First-principles data

According to HSE06, the (100) surface of BaFeSi3 (space group I4mm) (10.6 Å film) (remark: doubtful) has a work function of 3.14 eV.
At the HSE06 level, the (100) facet of tetragonal Zn2AgPt2 (space group P4/mbm) (t_film = 11.0 Å) shows a work function of 4.62 eV.
At the r2SCAN level, the (100) facet of ThCr2Si2-type Co2RbSe2 (t_film = 7.6 Å) shows a work function of 3.75 eV.
According to SOGGA, the (10-11) facet of trigonal Ag2Pt3 (space group P-3m1) (t_film = 9.4 Å) has a work function of 5.00 eV.
According to r2SCAN, the (110) facet of cubic ZnAg2Mg (space group Fm-3m) (t_film = 11.3 Å) has a work function of 4.31 eV.
At the PBEsol level, the (11-20) facet of hexagonal AuYSi (space group P-6m2) (t_film = 8.5 Å) shows a work function of 3.99 eV.
At the PBEsol level, a (010)-cut slab of WTaSi (thickness ≈ 9 Å, indexed as {100} in the underlying tetragonal cell, Mo substituted for the outermost Ta) shows a work function of 4.21 eV.
At the vdW-DF-C09 level, a (101)-cut slab of AgScAs2 (≈11-Å-thick layer, indices in the ordered crystal's lattice basis) shows a work function of 3.30 eV.
According to r2SCAN+SOC, the (010) facet of orthorhombic Mo8W3Nb (space group Cmmm) (t_film = 9.4 Å) has a work function of 4.10 eV.
According to HSE12, a (110)-cut slab of In3Zr5 (thickness ≈ 8 Å, indexed as {101} in the underlying tetragonal cell, Ga substituted for the outermost In) has a work function of 4.01 eV.
At the WC level, the (110) surface of BaRuCoO5 (space group C2/c) (10.4 Å film) (remark: doubtful) shows a work function of 3.55 eV.
At the r2SCAN+SOC level, the (101) facet of tetragonal NbSc2Si2 (space group P4/mbm) (t_film = 13.0 Å) shows a work function of 3.64 eV.
According to LDA, a (100)-cut slab of PdRhBaSb2 (approximately 9 Å thick, indexed in the ordered unit cell, with Co on the outermost Rh sites) has a work function of 3.98 eV.
According to r2SCAN, a (110)-cut slab of Au5La4Ca (~10 Å thick ({110} of the parent cubic lattice)) has a work function of 2.77 eV.
According to PBEsol, the (10-10) facet of hexagonal Al3FeZr3Si2 (space group P-62m) (t_film = 5.7 Å) has a work function of 3.70 eV.
At the PBEsol level, the (101) facet of tetragonal Bi2Ti (space group I4/mcm) (t_film = 4.5 Å) shows a work function of 4.16 eV.